DFT results

Hf2TiSi2 (P4/mbm) was studied in r2SCAN, where its maximum ρλ over the transport axes equals 43.4 ×10⁻¹⁶ Ω m². Hf₄NiGa (I422) was studied in r2SCAN, where its maximum ρλ over the transport axes equals 23.6 ×10⁻¹⁶ Ω m². Within r2SCAN, Hf₅Zn (P4/mmm) is found to have a maximum ρλ over the transport axes of 20.0 ×10⁻¹⁶ Ω m². Within r2SCAN, CaPtZn (P6̄2m) is found to have a maximum ρλ over the transport axes of 19.4 ×10⁻¹⁶ Ω m². Within r2SCAN, Mg8AuZn2 (C2/m) is found to have a maximum ρλ over the transport axes of 14.3 ×10⁻¹⁶ Ω m². La₂YCu₂ (P4/mbm) was studied in r2SCAN, where its maximum ρλ over the transport axes equals 18.7 ×10⁻¹⁶ Ω m². Sc₄Nb₂Ga₃C₃ (C2/c) was studied in r2SCAN, where its maximum ρλ over the transport axes equals 65.7 ×10⁻¹⁶ Ω m². SrMn₂C₂ (I4/mmm) was studied in r2SCAN, where its maximum ρλ over the transport axes equals 188 ×10⁻¹⁶ Ω m². Within r²SCAN+U+rVV10, RbSr₃Cu₄Cl₁₂ (R32) is found to have a maximum ρλ over the transport axes of 498 ×10⁻¹⁶ Ω m² and a transport spin polarisation of -100 %. Within r2SCAN, Hf₃Pd₄Zn₄ (Immm) is found to have a maximum ρλ over the transport axes of 33.1 ×10⁻¹⁶ Ω m². V₂RhPd (P4/mmm) was studied in r2SCAN, where its maximum ρλ over the transport axes equals 9.86 ×10⁻¹⁶ Ω m². Within r2SCAN, Sc₂IrAl₃ (R3̄m) is found to have a maximum ρλ over the transport axes of 14.0 ×10⁻¹⁶ Ω m². Within r2SCAN, Ca₈Ag₂Bi (C2/m) is found to have a maximum ρλ over the transport axes of 38.0 ×10⁻¹⁶ Ω m². Zr₃CoIr₂ZnAl₂ (Amm2) was studied in r2SCAN, where its maximum ρλ over the transport axes equals 35.0 ×10⁻¹⁶ Ω m². Within r²SCAN+rVV10, Am₂OI₃ (C2/m) is found to have a maximum ρλ over the transport axes of 442 ×10⁻¹⁶ Ω m² and a transport spin polarisation of 100 %. BaAg₂GaSe₄ (I222) was studied in r²SCAN+rVV10, where its maximum ρλ over the transport axes equals 52.4 ×10⁻¹⁶ Ω m².